Calculated properties

Within r2SCAN+rVV10 on rescaled r2SCAN geometries, the bound S–vacancy pair, with the vacancy on the N site, in zirconium nitride (space group No. 225) (S coordination: 6 Zr, incl. E_f(V_N) vs. elemental N, S source: S2 gas) (remark: not checked against measurements) is found to have a solution energy without ZPE correction of 1.95 eV and a zero-point-corrected dissolution energy (zero-point term from r²SCAN) of 2.01 eV. Within r2SCAN meta-GGA, Cl trapped at a vacancy of Si in CoSi (space group P213) (Cl next to 7 Co and 3 Si, including the vacancy's formation, Cl taken from Cl2 gas, removed Si referred to the pure element) (remark: not checked against measurements) is found to have a solution energy without ZPE correction of 4.73 eV and an E_sol (with ZPE) of 4.77 eV.